| Crystal | Case | Functional | Remark | Stable charge across the gap of amorphous InGaZn4O7 [e] |
|---|---|---|---|---|
| In on Al's site near the interface of amorphous Al2O3 on amorphous InGaZn4O7 | 0.9 Å into the amorphous Al2O3 from interface 2, at a site bonded to 5 O | HISS | one site in one model; shallow levels aren't counted | 0.00 |